First-principles data

Formula	Symmetry	System	Functional	Remark	Calculated band gap [eV]	expt.
(0001)-oriented LaBiO₃ surface	#148	9.9-Å-thick slab	HSE03	-	1.80	-
TaMoN	Cm	-	DFT-PBEsol	doubtful: it relaxed to a cell whose proportions differ from the given one's by over 8%	0.00	-
(101̄0)-oriented hcp Sn surface	-	11.7-Å-thick slab	hybrid DFT (HSE06)	-	0.00	bulk Sn (α, Fd-3m): band gap 0.0 eV (0 K)
(010)-oriented Zr₃Pt₃ZnAl₂ surface	#38	18.3-Å-thick slab	HSEsol+SOC	-	0.00	-